DFT results

orthorhombic Ru₆Al₅P (space group No. 71), V_{Ru}[0] (next to 7 Al, 1 P and 6 Ru), 24-atom cell, from the pure elements by optPBE-vdW (remark: doubtful: it includes the strain energy of another functional's geometry) => formation energy 1.5 eV
monoclinic In₃GaTeS₃ (space group No. 6), S_{Te}[0], 32-atom cell, from the pure elements by TM (remark: doubtful: it includes the strain energy of another functional's geometry) => formation energy -0.7 eV
trigonal SrCuTeO₆ (space group No. 149), V_{O}[0], 27-atom cell, from the pure elements by PBEsol => formation energy 0.5 eV
tetragonal Ca₂Ir₃PdGe₄ (space group No. 115), Bᵢ[0], 30-atom cell, from the pure elements by r²SCAN => formation energy 1.3 eV
Zr2Ti6Si7Ge (space group Cm), neutral Zr-on-Ti antisite (site 3 of 5), 32-atom cell, from the pure elements by MACE-MPA-0 (machine-learned potential) => formation energy -0.3 eV
trigonal CsRbTeF₆ (space group No. 143), V_{F}[0] (2-fold site), 27-atom cell, from the pure elements by r²SCAN+D4 => formation energy 4.3 eV
Ga3AlN2As2 (space group Pm), neutral Al-on-As antisite (next to 1 Al and 3 Ga), 32-atom cell, from the pure elements by rMS-RPBEl (remark: doubtful: it includes the strain energy of another functional's geometry) => formation energy 1.3 eV
orthorhombic Ti₇As₂S₂ (space group No. 44), V_{S}[0], 33-atom cell, from the pure elements by LDA (remark: doubtful: it includes the strain energy of another functional's geometry) => formation energy 5.5 eV